Computed values

crystal & space group & system & method & calculated bandgap [eV] \\
\hline
GaAl2Sb3 & P3m1 & - & HSE06@PBE & 1.13 \\
Sc3In2Al3N8 & C2/m & C2/m-ordered, unlike-pair fraction 67% & HSEsol & 2.40 \\